O dangling bond (backed by one Ge) with Cl in place of the O near the interface of GeO2 on Ge(001), a-GeO$_2$ side of interface 2, d = 5.0 Å; HISS (remark: one site in one model; shallow levels aren't counted); stable defect charge state q from VBM to CBM of Ge 0.00 e